Rb3La2PuS6 (C2/m) by r²SCAN+rVV10 shifted to the HSE06 gap => RI (long-wavelength limit) 2.04, optical dielectric constant 4.17, refractive index n (λ = 589 nm) 2.11, birefringence Δn at long wavelengths 0.121, Δn at 589 nm 0.147, Vd 20
CdInAsS (R3m, no. 160) by r²SCAN+rVV10 shifted to the HSE06 gap => RI (long-wavelength limit) 2.83, optical dielectric constant 8.02, refractive index n (λ = 589 nm) 3.07, birefringence Δn at long wavelengths 0.153, Δn at 589 nm 0.118, photon energy hν at the 1 per micron onset of direct absorption 0.97 eV
AmSiF7 (P21, no. 4) by r²SCAN shifted to the HSE06 gap => RI (long-wavelength limit) 1.47, optical dielectric constant 2.16, refractive index n (λ = 589 nm) 1.48, birefringence Δn at long wavelengths 0.019, Δn at 589 nm 0.022, Vd 65
FeSeBr7 (Pc) by r²SCAN+U+rVV10 shifted to the HSE06 gap => RI (long-wavelength limit) 2.21, optical dielectric constant 4.90, refractive index n (λ = 589 nm) 2.46, birefringence Δn at long wavelengths 0.100, Δn at 589 nm 0.121, Vd 5.0
C11H12ClNO4 (P-1, no. 2) by r²SCAN+rVV10 shifted to the HSE06 gap => RI (long-wavelength limit) 1.83, optical dielectric constant 3.35, refractive index n (λ = 589 nm) 1.91, birefringence Δn at long wavelengths 0.509, Δn at 589 nm 0.617, Vd 12
Cs2KTlCl6 (Fm-3m) by r²SCAN+rVV10 shifted to the HSE06 gap => RI (long-wavelength limit) 1.70, optical dielectric constant 2.91, refractive index n (λ = 589 nm) 1.74, Vd 28, photon energy hν at the 1 per micron onset of direct absorption 4.08 eV, calculated E_onset − Eg 0.32 eV
Cs2Y2PaS6 (C2/m, no. 12) by r²SCAN+rVV10 shifted to the HSE06 gap => RI (long-wavelength limit) 2.09, optical dielectric constant 4.37, refractive index n (λ = 589 nm) 2.34, birefringence Δn at long wavelengths 0.137, Δn at 589 nm 0.395, photon energy hν at the 1 per micron onset of direct absorption 1.99 eV
Fr2PtCl6 (Fm-3m) by r²SCAN+rVV10 shifted to the HSE06 gap => RI (long-wavelength limit) 1.88, optical dielectric constant 3.55, refractive index n (λ = 589 nm) 1.94, Vd 20, photon energy hν at the 1 per micron onset of direct absorption 3.76 eV, calculated E_onset − Eg 0.38 eV
RbCr5O8 (C2/m, no. 12) by r²SCAN+U shifted to the HSE06 gap => RI (long-wavelength limit) 2.09, optical dielectric constant 4.37, refractive index n (λ = 589 nm) 2.15, birefringence Δn at long wavelengths 0.107, Δn at 589 nm 0.119, Vd 28
Na3YNp2S6 (C2/m, no. 12) by r²SCAN shifted to the HSE06 gap => RI (long-wavelength limit) 2.42, optical dielectric constant 5.87, refractive index n (λ = 589 nm) 2.78, birefringence Δn at long wavelengths 0.396, Δn at 589 nm 0.731, photon energy hν at the 1 per micron onset of direct absorption 1.77 eV
LiTl3S2 (C2/m, no. 12) by r²SCAN+rVV10 shifted to the HSE06 gap => RI (long-wavelength limit) 2.93, optical dielectric constant 8.56, refractive index n (λ = 589 nm) 3.72, birefringence Δn at long wavelengths 0.244, Δn at 589 nm 0.584, photon energy hν at the 1 per micron onset of direct absorption 2.04 eV
K2MnZr3S8 (R3m) by r²SCAN+rVV10 shifted to the HSE06 gap => RI (long-wavelength limit) 2.39, optical dielectric constant 5.73, refractive index n (λ = 589 nm) 2.69, birefringence Δn at long wavelengths 0.339, Δn at 589 nm 0.576, photon energy hν at the 1 per micron onset of direct absorption 1.87 eV
K2LaBiTe4 (P2/m) by r²SCAN+rVV10 shifted to the HSE06 gap => RI (long-wavelength limit) 2.82, optical dielectric constant 7.97, refractive index n (λ = 589 nm) 3.36, birefringence Δn at long wavelengths 0.297, Δn at 589 nm 0.642, photon energy hν at the 1 per micron onset of direct absorption 2.34 eV
C20H15NS (P21, no. 4) by r²SCAN+rVV10 shifted to the HSE06 gap => RI (long-wavelength limit) 1.92, optical dielectric constant 3.70, refractive index n (λ = 589 nm) 2.03, birefringence Δn at long wavelengths 0.387, Δn at 589 nm 0.497, Vd 9.9
K2Li2ZrSe4 (C2/m, no. 12) by r²SCAN shifted to the HSE06 gap => RI (long-wavelength limit) 2.41, optical dielectric constant 5.80, refractive index n (λ = 589 nm) 2.68, birefringence Δn at long wavelengths 0.202, Δn at 589 nm 0.090, photon energy hν at the 1 per micron onset of direct absorption 1.76 eV
SrTe2F11 (Ibam, no. 72) by r²SCAN shifted to the HSE06 gap => RI (long-wavelength limit) 1.80, optical dielectric constant 3.23, refractive index n (λ = 589 nm) 3.28, birefringence Δn at long wavelengths 0.480, Δn at 589 nm 3.122, photon energy hν at the 1 per micron onset of direct absorption 1.42 eV
C10H14N3NaO5S (P-1, no. 2) by r²SCAN+rVV10 shifted to the HSE06 gap => RI (long-wavelength limit) 1.84, optical dielectric constant 3.38, refractive index n (λ = 589 nm) 1.94, birefringence Δn at long wavelengths 0.600, Δn at 589 nm 0.787, photon energy hν at the 1 per micron onset of direct absorption 3.51 eV
Cs2RbK3H6 (C2/m, no. 12) by r²SCAN+rVV10 shifted to the HSE06 gap => RI (long-wavelength limit) 1.65, optical dielectric constant 2.72, refractive index n (λ = 589 nm) 1.70, birefringence Δn at long wavelengths 0.003, Δn at 589 nm 0.003, Vd 16
NaBrCl3 (P1, no. 1) by r²SCAN+rVV10 shifted to the HSE06 gap => RI (long-wavelength limit) 1.95, optical dielectric constant 3.80, refractive index n (λ = 589 nm) 2.05, birefringence Δn at long wavelengths 0.623, Δn at 589 nm 0.736, Vd 13
Ruddlesden–Popper antiperovskite Li7O2Br3 by r²SCAN shifted to the HSE06 gap => RI (long-wavelength limit) 1.80, optical dielectric constant 3.24, refractive index n (λ = 589 nm) 1.83, birefringence Δn at long wavelengths 0.002, Δn at 589 nm 0.002, Vd 39
TlFeScCl6 (C2) by r²SCAN+U+rVV10 shifted to the HSE06 gap => RI (long-wavelength limit) 1.86, optical dielectric constant 3.45, refractive index n (λ = 589 nm) 1.91, birefringence Δn at long wavelengths 0.017, Δn at 589 nm 0.020, Vd 24
GeAsSe (Pnna, no. 52) by r²SCAN+rVV10 shifted to the HSE06 gap => RI (long-wavelength limit) 2.98, optical dielectric constant 8.89, refractive index n (λ = 589 nm) 3.39, birefringence Δn at long wavelengths 0.111, Δn at 589 nm 0.114, photon energy hν at the 1 per micron onset of direct absorption 2.43 eV
MnV2Se4 (C2/m, no. 12) by r²SCAN shifted to the HSE06 gap => RI (long-wavelength limit) 3.52, optical dielectric constant 12.4, refractive index n (λ = 589 nm) 3.51, birefringence Δn at long wavelengths 0.318, Δn at 589 nm 1.031, photon energy hν at the 1 per micron onset of direct absorption 1.25 eV
rhombohedral double perovskite Ba2BiTaO6 by r²SCAN shifted to the HSE06 gap + spin-orbit coupling => RI (long-wavelength limit) 2.24, optical dielectric constant 5.02, refractive index n (λ = 589 nm) 2.34, birefringence Δn at long wavelengths 0.021, Δn at 589 nm 0.017, Vd 14
LiAg2VS4 (I-42m, no. 121) by r²SCAN shifted to the HSE06 gap => RI (long-wavelength limit) 2.88, optical dielectric constant 8.31, refractive index n (λ = 589 nm) 3.87, birefringence Δn at long wavelengths 0.239, Δn at 589 nm 0.722, photon energy hν at the 1 per micron onset of direct absorption 1.58 eV
K3Ga3As4 (Pnna) by r²SCAN+rVV10 shifted to the HSE06 gap => RI (long-wavelength limit) 2.87, optical dielectric constant 8.24, refractive index n (λ = 589 nm) 3.39, birefringence Δn at long wavelengths 0.308, Δn at 589 nm 0.420, photon energy hν at the 1 per micron onset of direct absorption 1.85 eV
K2ThGeTe4 (P2/m, no. 10) by r²SCAN+rVV10 shifted to the HSE06 gap => RI (long-wavelength limit) 2.87, optical dielectric constant 8.21, refractive index n (λ = 589 nm) 3.51, birefringence Δn at long wavelengths 0.415, Δn at 589 nm 0.880, photon energy hν at the 1 per micron onset of direct absorption 2.17 eV
Ca3LaP2N (Immm, no. 71) by r²SCAN shifted to the HSE06 gap => RI (long-wavelength limit) 2.70, optical dielectric constant 7.31, refractive index n (λ = 589 nm) 3.12, birefringence Δn at long wavelengths 0.190, Δn at 589 nm 0.448, photon energy hν at the 1 per micron onset of direct absorption 2.18 eV
Cu2NiSnSe4 (CNTSe) (P1, no. 1) by r²SCAN shifted to the HSE06 gap => RI (long-wavelength limit) 4.01, optical dielectric constant 16.0, refractive index n (λ = 589 nm) 2.77, birefringence Δn at long wavelengths 0.227, Δn at 589 nm 0.148, photon energy hν at the 1 per micron onset of direct absorption 1.05 eV
MgPt3(SO4)6 (R3) by r²SCAN shifted to the HSE06 gap => RI (long-wavelength limit) 1.97, optical dielectric constant 3.89, refractive index n (λ = 589 nm) 2.27, birefringence Δn at long wavelengths 0.014, Δn at 589 nm 0.066, photon energy hν at the 1 per micron onset of direct absorption 2.17 eV
LaMoN3 (C2/c, no. 15) by r²SCAN shifted to the HSE06 gap => RI (long-wavelength limit) 2.68, optical dielectric constant 7.18, refractive index n (λ = 589 nm) 2.89, birefringence Δn at long wavelengths 0.259, Δn at 589 nm 0.313, Vd 9.3
KNp(SO4)2 (P-1, no. 2) by r²SCAN shifted to the HSE06 gap => RI (long-wavelength limit) 1.68, optical dielectric constant 2.81, refractive index n (λ = 589 nm) 1.69, birefringence Δn at long wavelengths 0.034, Δn at 589 nm 0.035, Vd 67